[r2SCAN on r2SCAN+rVV10 geometries] clean Ir(111), surface Ir atom (bonded to 9 Ir, and to W of the adsorbate; level with the adsorbate-free surface's top heavy atom) beside intact adsorbed WCl5, θ = 0.98 nm⁻²: ground-state partial charge on Ir from Bader analysis = -0.20 e, Bader charge of Ir with the core hole (hole charge included) = -0.34 e